With r2SCAN, we obtain for scandium orthoniobate (ScNbO4) (space group Cmmm, no. 65) a mh* (∥ b) of 1.8 m₀, a c-axis hole effective mass of 2.0 m₀ and an a-axis hole mass mh,a of 2.4 m₀.

With r2SCAN, we obtain for Nb2Ir2InSb (space group I-42d) an ab-plane hole mass of 0.30 m₀ and a c-axis hole effective mass of 1.1 m₀.